First-principles data

Q: What does r2SCAN+D4 give for In2GaAl2As5 (Imm2, No. 44)?
A: The mh* (harmonic average over directions) is 0.164 m0.

Task: estimate the r2SCAN result for Cs2AgCoI5Cl (Cm) (remark: doubtful).
Answer: mh* (harmonic average over directions) 2.005 m0

Q: What does MGGAC give for Ag4SiGeTe6 (Cm, No. 8) (remark: doubtful)?
A: The mh* (harmonic average over directions) is 0.635 m0.

Q: What does r2SCAN+D3(BJ) give for Al2Si2O7 (C2/m, No. 12) (remark: doubtful)?
A: The mh* (harmonic average over directions) is 1.946 m0.